{"compound": "3C-SiC", "system": "carbon self-interstitial, 3C polytype, charge +1, spin 1/2, about D2 symmetry, nucleus: C with 4 Si at 1.84 to 1.90 Å, 2.79 Å from the atom with the most spin, mean of 4 alike", "method": "PBEsol on HSE06 geometries", "carbon-13 contact hyperfine coupling [MHz]": 18.5, "anisotropic ¹³C HFC A_aniso (A∥ = A_iso + 2A_aniso) [MHz]": 3.51, "N↑ − N↓ in the atom's Voronoi cell [electrons]": 0.036}